When MgZn7Se8 (#216) is calculated with r2SCAN, the largest shear thickness coupling k2 is 0.0 %, the largest clamped film e31f is 0.03 C/m² and the largest harvesting figure is 0 GPa.
When Ag2MnSiS4 (#121) is calculated with r2SCAN and HSE06, the largest shear thickness coupling k2 is 4.4 %, the largest clamped film e31f is 0.31 C/m² and the largest harvesting figure is 1.4 GPa.
We ran r2SCAN+U and HSE06 on Sc2Ti4O9 (Cc) and found that its largest shear thickness coupling k2 is 1.1 %, its largest clamped film e31f is 0.42 C/m² and its largest harvesting figure is 1.1 GPa.
We ran r2SCAN+rVV10 and r2SCAN on Cd2SeS (P-4m2) and found that its largest shear thickness coupling k2 is 3.8 %, its largest clamped film e31f is 0.31 C/m² and its largest harvesting figure is 1.2 GPa.
When Sc4O4S3 (#38) is calculated with r2SCAN, the largest shear thickness coupling k2 is 23.6 %, the largest clamped film e31f is 2.47 C/m² and the largest harvesting figure is 18.4 GPa.
We ran r2SCAN on Er3CuSnS7 (#173) and found that its largest shear thickness coupling k2 is 3.6 %, its largest clamped film e31f is 0.47 C/m² and its largest harvesting figure is 1.6 GPa.
We ran r2SCAN+U and HSE06 on LiFeP2O7 (#4) and found that its largest shear thickness coupling k2 is 1.6 %, its largest clamped film e31f is 0.29 C/m² and its largest harvesting figure is 1.3 GPa.
We ran r2SCAN+U and HSE06 on distorted infinite-layer CaFeO2 and found that its largest shear thickness coupling k2 is 9.3 %, its largest clamped film e31f is 0.83 C/m² and its largest harvesting figure is 6.0 GPa.
We ran r2SCAN+rVV10 and r2SCAN on MgIn2Te4 (P-42m) and found that its largest shear thickness coupling k2 is 1.5 %, its largest clamped film e31f is 0.20 C/m² and its largest harvesting figure is 0.46 GPa.
We ran r2SCAN on FeSi-type RuSi (#198) and found that its largest shear thickness coupling k2 is 2.4 %, its largest clamped film e31f is 1.27 C/m² and its largest harvesting figure is 3.6 GPa.
We ran r2SCAN+rVV10 and r2SCAN on ZnInGaTeS3 (#1) and found that its largest shear thickness coupling k2 is 2.6 %, its largest clamped film e31f is 0.28 C/m² and its largest harvesting figure is 0.86 GPa.
We ran r2SCAN+U and HSE06 on TiV7O12 (#1) and found that its largest shear thickness coupling k2 is 4.9 %, its largest clamped film e31f is 1.31 C/m² and its largest harvesting figure is 6.3 GPa.
We ran r2SCAN+U and HSE06 on Mn3TiO8 (#186) and found that its largest shear thickness coupling k2 is 1.1 %, its largest clamped film e31f is 0.25 C/m² and its largest harvesting figure is 0.34 GPa.
When β-B2O3 (#36) is calculated with r2SCAN, the largest shear thickness coupling k2 is 5.8 %, the largest clamped film e31f is 0.90 C/m² and the largest harvesting figure is 14.3 GPa.
When LiTlHPO3 (#5) is calculated with r2SCAN+rVV10 and r2SCAN, the largest shear thickness coupling k2 is 2.1 %, the largest clamped film e31f is 0.16 C/m² and the largest harvesting figure is 0.3 GPa.
We ran r2SCAN+rVV10 and PBEsol+U on Zn4MnTe4Se (I-4) and found that its largest shear thickness coupling k2 is 0.0 %, its largest clamped film e31f is 0.04 C/m² and its largest harvesting figure is 0.01 GPa.
When Fe2AsP3 (#6) is calculated with r2SCAN, the largest shear thickness coupling k2 is 0.0 %, the largest clamped film e31f is 0.09 C/m² and the largest harvesting figure is 0.03 GPa.
We ran r2SCAN+rVV10 and r2SCAN on InGeAsS (#156) and found that its largest shear thickness coupling k2 is 1.3 %, its largest clamped film e31f is 0.11 C/m² and its largest harvesting figure is 0.17 GPa.
We ran r2SCAN on Sr2LaF7 (#156) and found that its largest shear thickness coupling k2 is 8.3 %, its largest clamped film e31f is 0.79 C/m² and its largest harvesting figure is 6.0 GPa.
When NiGaCrO4 (#91) is calculated with r2SCAN+U and HSE06, the largest shear thickness coupling k2 is 0.0 %, the largest clamped film e31f is 0.01 C/m² and the largest harvesting figure is 0 GPa.
When ferroelectric CsH2PO4 is calculated with r2SCAN, the largest shear thickness coupling k2 is 0.9 %, the largest clamped film e31f is 0.09 C/m² and the largest harvesting figure is 0.16 GPa.
We ran r2SCAN on CaIn2SnO6 (#146) and found that its largest shear thickness coupling k2 is 1.2 %, its largest clamped film e31f is 0.44 C/m² and its largest harvesting figure is 2.0 GPa.
When Mg2HgTe3 (#9) is calculated with r2SCAN+rVV10 and r2SCAN, the largest shear thickness coupling k2 is 1.0 %, the largest clamped film e31f is 0.15 C/m² and the largest harvesting figure is 0.2 GPa.
When 15R-ZnS is calculated with r2SCAN, the largest shear thickness coupling k2 is 0.6 %, the largest clamped film e31f is 0.18 C/m² and the largest harvesting figure is 0.4 GPa.